Simulation summary

With HSE06, we obtain for the nitrogen-vacancy pair (N$_{\mathrm{Se}}$–V$_{\mathrm{Se}}$) in 2H-WSe$_2$ (2H polytype, at the measured lattice, charge -1, C1 symmetry) (remark: the ground state's spin is unsure) an interatomic distance d_N–W from the defect N, averaged over 3 adjacent W atoms of 2.003 Å.